Computed values

| formula | case | functional | remark | base-10 logarithm of the dilute-gas permeability P in mol/(m s Pa) at 200 °C, median across 5 cells | base-10 logarithm of the dilute-gas permeability P in mol/(m s Pa) at 400 °C, median across 5 cells |
|---|---|---|---|---|---|
| glassy As2Se3 | one NH3 molecule | transition-state theory on r2SCAN+rVV10 | not checked against measurements; a learned potential made the glass; uncertain by an order of magnitude or more; a real film may be far more permeable; in some cells one of the path's saddles is unconfirmed, so the barrier may be too low, or a lower path may be missing | -20.0 | -18.4 |